First-principles data

Calculations on MgPbSSe (space group R3m) (-1.2% uniaxial strain along [0001]) with LDA yield a V/N of 22.3 Å³/atom.
Calculations on Sc2Ni6B (space group Fm-3m) (+2.4% uniaxial strain along [110], other dimensions held) with HSE06 yield a near-Fermi-level density of states (DOS, window half-width ≈ 0.2 eV) of 0.518 states/eV per atom, an energy relative to the unstrained structure of 1.185 meV atom⁻¹ and a uniaxial tensile stress (negative in compression) of 2.886 GPa.
With r2SCAN+rVV10, we obtain for C4H5BrClN3 (space group P-1) (at 1 GPa) (remark: doubtful) a CBM effective mass of 3.75 m_0.
With PBEsol, we obtain for RhCuAl4 (space group C2/m) a near-Fermi-level density of states (DOS, window half-width ≈ 0.2 eV) of 0.294 states/eV per atom.
Calculations on TiNi2Al5 (space group Cm) with r2SCAN+rVV10 yield a V/N of 13.9 Å³/atom.
Calculations on K2MgI4 (space group Cmmm) with PBEsol yield a CBM effective mass of 0.38 m_0.
With PBEsol, we obtain for Zr6GeBi2 (space group P-62c) a V/N of 22.2 Å³/atom.
Calculations on SrAgPb (space group P-62m) with PBEsol yield a near-Fermi-level density of states (DOS, window half-width ≈ 0.2 eV) of 0.434 states/eV per atom, a Voigt–Reuss–Hill shear modulus of 22.57 GPa, an E_Hill of 57.73 GPa, an elastic stiffness coefficient c11 of 73.64 GPa, an elastic stiffness coefficient c12 of 27.86 GPa and an elastic stiffness coefficient c13 of 31.80 GPa.
Calculations on Cu4NiAl5 (space group P4/mmm) with MS1 yield a theoretical energy band gap of 0.00 eV.
Calculations on Cu3Au-type PdCu3 (-1.5% uniaxial strain along [110]) with WC yield a theoretical energy band gap of 0.00 eV. As measured, unstrained PdCu3 (Fm-3m) has a band gap of 0 eV (a metal, no gap).
Calculations on PdCo6Au2In3 (space group P3m1) with PBEsol yield a V/N of 15.0 Å³/atom.
Calculations on Ti2TaMo5 (space group P4/mmm) with PBEsol yield a near-Fermi-level density of states (DOS, window half-width ≈ 0.4 eV) of 1.009 states/eV per atom and a relative energy E_rel (reference: I4/mmm ordering) of -1.784 meV atom⁻¹.
With r2SCAN, we obtain for NiPtSi4 (space group P21212) an E_f of -0.28 eV per atom.
With MACE-MPA-0 (machine-learned potential), we obtain for BeAg2SiTe3S (space group P1) a minimum optical phonon frequency ω_min at the Γ point (imaginary modes negative) of 31.82 cm⁻¹.
Calculations on BaAl2Ga2O7 (space group P63/m) (at 3 GPa) with r2SCAN+rVV10+SOC yield a CBM effective mass of 0.39 m_0.
With HSE06, we obtain for KOsAlH6 (space group P312) a CBM effective mass of 0.88 m_0.